With HSE06 at r2SCAN's lattice, we obtain for Zn on Al's site next to interstitial H in wurtzite AlN (P63mc) (charge 0, C3v symmetry) a length of the defect's H-N bond of 1.009 angstrom.